Simulation summary

## AgW3 in Cmmm, No. 65, at 4.5 GPa
DFT (PBE) results
density of states within about 0.2 eV of the Fermi energy: 0.613 states/eV per atom
mean Fermi speed: 5.358 10⁵ m/s

## Nb5As4 in I4/m
SCAN results
density of states within about 0.2 eV of the Fermi energy: 0.389 states/eV per atom